HfO2 in the polar orthorhombic (Pca2₁) phase with anion-site N (3.12%) and compensating vacancies on 1.56% of the O sites, (001) layer strained 0% along both in-plane axes, Hf32O61N2 cell, single ferroelectric domain, long axis labeled 1, polarized along axis 3 relative to the fluorite structure | DFT-r2SCAN (remark: not checked against measurements) | C44 92 GPa | C55 89 GPa | C66 127 GPa
polar orthorhombic (Pca21) ZrO2 with Y on 6.25% of the cation sites and Cl on 3.12% of the anion sites, stress-free, one quasi-random Zr30Y2O62Cl2 cell, single domain, axis 1 the long one and 3 along the polarization as counted from fluorite | DFT (LDA) (remark: not checked against measurements) | C44 80 GPa | C55 89 GPa | C66 119 GPa
polar orthorhombic (Pca21) ZrO2 with Ge on 6.25% of the cation sites and Ti on 6.25% of the cation sites, stress-free, one quasi-random Zr28Ge2Ti2O64 cell, single domain, axis 1 the long one and 3 along the polarization as counted from fluorite | DFT-r2SCAN (remark: not checked against measurements; the polar phase is strongly distorted) | C44 67 GPa | C55 25 GPa | C66 73 GPa
polar orthorhombic (Pca21) ZrO2 with Ba on 6.25% of the cation sites and Nb on 12.5% of the cation sites, stress-free, one quasi-random Zr26Nb4Ba2O64 cell, single domain, axis 1 the long one and 3 along the polarization as counted from fluorite | DFT-HSE06 (remark: not checked against measurements) | C44 79 GPa | C55 53 GPa | C66 90 GPa
polar orthorhombic (Pca21) Hf0.5Zr0.5O2 with Al on 6.25% of the cation sites and Ta on 6.25% of the cation sites, (001) film at 0% biaxial strain, one quasi-random Hf14Zr14Al2Ta2O64 cell, single domain, axis 1 the long one and 3 along the polarization as counted from fluorite | DFT (LDA) (remark: not checked against measurements) | C44 87 GPa | C55 86 GPa | C66 125 GPa
polar orthorhombic (Pca21) HfO2 with Sc on 6.25% of the cation sites and P on 6.25% of the cation sites, at zero stress, single quasirandom Hf28Sc2P2O64 supercell without domain walls, tensor axes: 1 long axis, 3 along P (P = 0 in fluorite) | DFT (LDA) (remark: not checked against measurements) | C44 70 GPa | C55 63 GPa | C66 95 GPa
polar orthorhombic (Pca21) ZrO2 with Ca on 3.12% of the cation sites and W on 3.12% of the cation sites, at zero stress, single quasirandom Zr30CaWO64 supercell without domain walls, tensor axes: 1 long axis, 3 along P (P = 0 in fluorite) | DFT-HSE06 (remark: not checked against measurements) | C44 85 GPa | C55 74 GPa | C66 114 GPa
polar o-Hf0.75Zr0.25O2 with 6.25% of the cations replaced by Ti, at zero stress, single quasirandom Hf23Zr7Ti2O64 supercell without domain walls, tensor axes: 1 long axis, 3 along P (P = 0 in fluorite) | DFT-PBEsol (remark: not checked against measurements) | C44 86 GPa | C55 84 GPa | C66 127 GPa